When the etch reaction ZrF4(s) + 3 CH3COOH(g) → ZrF(CH3COO)3(g) + 3 HF(g) of crystalline ZrF<sub>4</sub> (C2/c) is calculated with HSE06-D3(BJ)//r²SCAN+rVV10 (remark: only r2SCAN+rVV10 has a lab check's verdict), the overall ΔE per removed atom is 2.58 eV.

We ran HSE06-D3(BJ)//r²SCAN+rVV10 on the reaction Y* + 3 F* + 2 Al(CH3)3(g) → YF(CH3)2(g) + 2 AlF(CH3)2(g) at the added Y atom (originally bonded to 6 F) on YF<sub>3</sub>(010) with one added YF<sub>3</sub> unit (1.66 nm² surface cell) (remark: r2SCAN+rVV10 missed its lab check on which materials etch) and found that its overall ΔE per removed atom is 4.52 eV.

When the reaction Mn* + 2 Cl* + HI(g) → Mn vacancy + MnClI(g) + HCl(g) at a top Mn atom (originally bonded to 5 Cl) on (10-14) MnCl<sub>2</sub> (1.58 nm² surface cell) is calculated with rev-vdW-DF2//r²SCAN+rVV10 (remark: r2SCAN+rVV10 missed its lab check on which materials etch), the overall ΔE per removed atom is 2.22 eV.

We ran rev-vdW-DF2//r²SCAN+rVV10 on the reaction Pd* + 2 Cl* + CH3CN(g) → Pd vacancy + PdCl2(CH3CN)(g) at a top Pd atom (originally bonded to 4 Cl) on (110) facet of α-PdCl<sub>2</sub> (1.55 nm² surface cell) (remark: not checked against measurements) and found that its overall ΔE per removed atom is 3.28 eV.